According to r2SCAN+rVV10, a surface O atom (bonded to 3 Mo, and to Zr of the adsorbate; 0.1 Å above the adsorbate-free surface's top heavy atom; one of 2 alike) beside intact adsorbed Zr(NMe2)4 on 0.5 ML O(3-fold hollow)/Mo(110)-(2×1) (coverage 0.89 per nm²) (remark: partly dissociated, with a bond stretched by over 18%) has a shortest bond length O-Mo of 2.05 Å, a longest bond length O-Mo of 2.21 Å and a bond length O-Zr (to the adsorbate) of 2.21 Å.